Within r²SCAN, cubic Cu7Ni in Fm-3m is found to have a formation energy of 0.01 eV per atom.

Within r²SCAN, the rhombohedral Mo2VTi2 (01-15) surface in R-3m is found to have a surface energy γ of 2.38 J m-2.

Mg14AgIn in P4/mmm was studied in r²SCAN, where its net magnetization equals 0.00 μB per atom.

Within r²SCAN, orthorhombic Zr4BN in Imma is found to have an atomic volume of 17.6 Å³/atom.

trigonal ZnCaTeSe in P3m1 was studied in r2SCAN+rVV10, where its net magnetization equals 0.00 μB per atom.

the orthorhombic MgLa2O4 (010) surface in Cmce was studied in r²SCAN, where its surface energy γ equals 1.12 J m-2.

Within HSE06, tetragonal ordered Mg0.2Hg0.8Te in I-4m2 is found to have a computed minimum vertical gap between the valence and conduction bands of 0.44 eV.

Within Boltzmann equation in r2SCAN, tetragonal GaCd2CuTe4 in I-42m is found to have a fractional contribution of intermode tunnelling to κph at T = 300 K from the phonon Boltzmann equation in r2SCAN of 2.25 %, a highest-to-lowest directional ratio of lattice thermal conductivity κl at 300 K obtained by solving the BTE with r2SCAN force constants of 1.09, a r2SCAN BTE phonon thermal conductivity κph in the direction of poorest heat conduction at 300 K of 4.11 W/m·K, a mean fractional phonon linewidth at T = 300 K from r²SCAN Boltzmann transport calculations of 1.74 %, an average κL at 300 K (BTE, r2SCAN) of 4.36 W/m·K and a r²SCAN κl,avg at T = 300 K and grain size d = 20 nm of 1.28 W/m·K.